First-principles data

DFT (PBE) gives Pb3BrF5 (P21/m) a net magnetic moment of 0.0 μB/atom.
r2SCAN meta-GGA predicts that orthorhombic RaBaTi₂Se₆ (Pmc2₁, No. 26) has a net magnetic moment of 0.0 μB/atom.
DFT (PBE) gives NiMn2O5 (P-1) a net magnetic moment of 0.5 μB/atom.
r2SCAN+U+rVV10 gives trigonal KVMoCl₆ (P3, No. 143) a net magnetic moment of 0.0 μB/atom.
r2SCAN+U+rVV10 gives trigonal MoCl₄ (P3̄1m, No. 162) a net magnetic moment of 0.0 μB/atom.
r2SCAN meta-GGA gives tetragonal V₂NiAl₇ (I4/mmm, No. 139) a net magnetic moment of 0.0 μB/atom.
r2SCAN meta-GGA gives monoclinic CsTcH₈ (P2/m, No. 10) a net magnetic moment of 0.0 μB/atom.
r2SCAN meta-GGA predicts that monoclinic SrYCo₂O₆ (Cm, No. 8) has a net magnetic moment of 0.5 μB/atom.
r2SCAN+rVV10 predicts that orthorhombic Li₂MnBr₄ (Cmmm, No. 65) has a net magnetic moment of 0.0 μB/atom.
r2SCAN+rVV10 predicts that monoclinic K₃Li₇Be₁₀P₁₀ (Pm, No. 6) has a net magnetic moment of 0.0 μB/atom.
r2SCAN meta-GGA gives K6Ni2Sn5As7 (P3m1) a net magnetic moment of 0.0 μB/atom.
r2SCAN meta-GGA gives orthorhombic ZrP₂ (Pnma, No. 62) a net magnetic moment of 0.0 μB/atom.
r2SCAN+U gives rhombohedral Cu₃CoO₆ (R3, No. 146) a net magnetic moment of 0.2 μB/atom.
DFT (PBE) gives tetragonal BaMgSi (P4/nmm, No. 129) a net magnetic moment of 0.0 μB/atom.
DFT (PBEsol) predicts that monoclinic As (P2/m, No. 10) has a net magnetic moment of 0.0 μB/atom.
r2SCAN+D4 gives triclinic PO₂Cl₃ (P1̄, No. 2) a net magnetic moment of 0.0 μB/atom.